Crystal	Space group	Theory	ρλ product along the least favorable axis [×10⁻¹⁶ Ω m²]
Bi₂Ba₃Sb₄	C2/m	r2SCAN+rVV10	190